Simulation summary

MACE-MPA-0 (machine-learned potential) predicts that Pb2FeTaO6 [P4/mmm] (+2% biaxial strain in the (100) plane) has a strain energy of 9.422 meV/atom and a mean in-plane normal stress in the tension-positive convention of 5.509 GPa.
PET-OMat-S (machine-learned potential) predicts that VMnO4 [#65] (under biaxial strain of +2% in the (001) plane) has a mean atomic volume of 10 Å³/atom.
DFT-LDA gives cadmium germanium diphosphide chalcopyrite a calculated bandgap energy of 0.6 eV. In experiments on it, the band gap is 1.72 eV (chalcopyrite, 300 K, direct, undoped).
DFT-LDA predicts that lead zirconate titanate 50/50 (Pb2ZrTiO6) [#25] (remark: doubtful: it includes the strain energy of another functional's geometry) has an enthalpy of formation of -2.7 eV atom⁻¹.